Calculations on Gd2Ni2Cl (No. 194) (temperature: 300) with r2SCAN+rVV10 (remark: without scattering by electrons or spins; metallic, and in good metals electrons carry most of the heat; the lattice part leaves out scattering by electrons, so may be too high) yield a r2SCAN Boltzmann-transport lattice thermal conductivity κl along the best-conducting direction at 300 K of 2.15 W/m-K, an average LTC at 300 K excluding isotope scattering, from r2SCAN Boltzmann transport calculations of 1.65 W/m-K, a κ_lat along the a axis at 300 K from the phonon Boltzmann equation in r2SCAN of 2.15 W/m-K, a lattice thermal conductivity along the b axis at 300 K (BTE, r2SCAN) of 2.15 W/m-K and a c-axis phonon thermal conductivity κph at T = 300 K (Boltzmann transport equation, r²SCAN meta-GGA) of 0.60 W/m-K. With r2SCAN's bands fitted to HSE06's (with spin-orbit coupling), we obtain for LaAgOTe (No. 129) a SOC-included HSE06 gap of the input bands of 2.14 eV.